DFT results

Formula  Symmetry  System  Method  Remark  Result
gas-phase ion-pair formation e⁻ + BMe2(SiCl3) → BMe(SiCl3)⁺ + CH3⁻ + e⁻  -  -  PBE0-D3(BJ)//ωB97X-D3(BJ)  not checked against measurements  thermodynamic threshold energy at 0 K 11.39 eV
P_Ta in Al3Ta(110) (Al-terminated, site depth 1.3 Å)  -  P relaxes off the site  BEEF-vdW on rescaled rev-vdW-DF2 geometries  the same calculation in rev-vdW-DF2 missed its lab check on pure metals  P-on-Ta defect formation energy E_f (chemical potentials: gas-phase PH3 − 3/2 H2 for P, elemental solid for Ta) 1.74 eV; segregation energy ΔE_seg referenced to a like site 4.0 Å beneath the surface (negative values favour this site) -0.24 eV
Mo2N  I41/amd  free-standing 0.55 nm diameter [110] nanowire, 12 atoms per repeat, as Mo8N4  RPBE on rescaled r2SCAN geometries  this method missed its lab check on elements' work functions; partly reconstructed from the ideal cut; counted from a Fermi level inside its gap  workfunction ϕ 3.79 eV
the gas-phase dissociative ionization e⁻ + CF3CH2CHF2 → CF3CH2⁺ (rearranged) + CHF2 + 2 e⁻  -  parent molecule: 1,1,1,3,3-pentafluoropropane  CCSD(T)//ωB97X-D3(BJ)  -  thermodynamic threshold energy at 0 K 13.10 eV
reaction H2* + Br* → HBr* + H* on Si-terminated C49-TiSi2(021) (axes a < c < b)  -  -  rev-vdW-DF2  not checked against measurements  ΔE of reaction with adsorbates at infinite separation 0.98 eV
interstitial molecular N2 in amorphous indium zinc oxide (In:Zn = 1:5)  -  at a site beside a void where it rests at charge 0 as an N2 molecule, with N bonded to Zn at 2.48 Å, and N bonded to no metal, Fermi level at the conduction band minimum, against N2 gas  HSE06 (relaxed in HSE06)  a learned potential made the glass; not checked against measurements; without dispersion; one site in one model  formation energy at charge 0 2.28 eV
clean Ru(0001) surface  -  reaction HfCl4 → HfCl3* + Cl* at a full inhibitor layer of butanal (bound by butanal → C4H7O* + ½ H2; 3.8 per nm²), less one molecule per cell,, 1.57 nm² cell, gas at 10 Pa  transition-state theory on r2SCAN+rVV10  not checked against measurements; from a constrained structure, not a true saddle; the inhibitors move aside, over an unknown barrier; with estimated vibrations  Arrhenius activation energy of the reaction from the adsorbed state at 250 °C 0.25 eV; log10 of the frequency factor for reaction of the adsorbed molecule in s⁻¹ at 250 °C 13.1; log10 of the forward rate constant from the adsorbed state (s⁻¹) at 250 °C 10.7; log10(k_rev/s⁻¹) at 250 °C 9.0; lg(r_f / s⁻¹) per site, reverse reaction excluded, T = 250 °C 4.1
wurtzite ZnO  P63mc, No. 186  Ga at the Zn position (Ga_Zn), charge +1, atom: O with 1 Ga at 1.87 Å and 3 Zn at 2.03 to 2.04 Å, 1.9 Å from the defect  PBEsol ΔSCF on r2SCAN geometries  such values missed their lab check  ΔE_B(O 1s) relative to the perfect crystal 0.96 eV
dissociation step *cyclo[C(CH2CH3)(SiH)CHCHCHCH] → *C5H4Et + *SiH on IrSi(011) (Si-terminated, axes b < a < c)  -  -  RPBE//rev-vdW-DF2  not checked against measurements  ΔE of reaction with adsorbates at infinite separation -0.13 eV
otherwise H-covered Si(001)-2×1 with rebonded SB steps  -  reaction AsH2C(CH3)3(g) → AsHC(CH3)3* + H* (dissociative adsorption) at two neighbouring rebonded atoms at a step's foot (bare Si and bare Si), 4.73 nm² cell  r2SCAN+rVV10  -  d(As-Si) of the new bond, product 2.37 angstrom; d(H-Si) of the new bond, product 1.49 angstrom
Al3Ti(103) surface  I4/mmm, No. 139  outer planes as cut: Al/Ti/Al/Al at depths of 0.0/0.6/1.1/1.7 Å, axes: 3.8 × 3.8 × 8.6 Å  optB88-vdW//rev-vdW-DF2  not checked against measurements  work function 4.35 eV
the reaction NH2* → NH* + H* on Si-terminated NiSi2(111)  -  -  rev-vdW-DF2  this method missed its lab check  E_a from the adsorbed reactant 1.62 eV